We ran DFT (PBEsol) on Zn₄Si₃GeO₁₂ [R3] and found that its mean electronic relative permittivity is 4.226, its long-wavelength refractive index (mean over directions) is 2.056 and its birefringence (extraordinary less ordinary index) is -0.026.

We ran DFT (PBEsol) on TlHgInBr₃Cl₃ [P1] and found that its mean electronic relative permittivity is 4.067 and its long-wavelength refractive index (mean over directions) is 2.017.

When Sc2AsPO8 [Amm2] is calculated with DFT (PBEsol), the mean electronic relative permittivity is 3.642 and the long-wavelength refractive index (mean over directions) is 1.909.

When strontium zinc oxide [Cmcm] is calculated with DFT (PBEsol), the mean electronic relative permittivity is 4.301 and the long-wavelength refractive index (mean over directions) is 2.074.

We ran DFT (PBEsol) on Al₃InO₆ [C2/m] and found that its mean electronic relative permittivity is 4.252 and its long-wavelength refractive index (mean over directions) is 2.062.

We ran DFT (PBEsol) on Cu₄Mo₃WO₁₄ [P1] (remark: doubtful: the cell isn't fully relaxed) and found that its mean electronic relative permittivity is 10.89 and its long-wavelength refractive index (mean over directions) is 3.300.

When Sc₂S₂Se [Immm] is calculated with GAM, the mean electronic relative permittivity is 8.361 and the long-wavelength refractive index (mean over directions) is 2.892.

When CsKMgSnS₄ [I222] is calculated with DFT (PBEsol), the mean electronic relative permittivity is 4.535 and the long-wavelength refractive index (mean over directions) is 2.129.

When GaNbO4 [P2/c] is calculated with DFT (PBEsol), the mean electronic relative permittivity is 5.494 and the long-wavelength refractive index (mean over directions) is 2.344.

We ran DFT (PBEsol) on Al2B5N7 [C2] and found that its mean electronic relative permittivity is 4.776 and its long-wavelength refractive index (mean over directions) is 2.186.

When Li₂MgZrSeS₃ [Pm] is calculated with DFT (PBEsol) (remark: doubtful), the mean electronic relative permittivity is 8.438 and the long-wavelength refractive index (mean over directions) is 2.905.

We ran DFT (PBEsol) on SnSi₅N₈ [F4̄3m] and found that its mean electronic relative permittivity is 5.774, its long-wavelength refractive index (mean over directions) is 2.403 and its birefringence (extraordinary less ordinary index) is 0.000.